Zn2PbSTe2 (Imm2); DFT (PBEsol) (remark: doubtful); me*: 0.27 m_0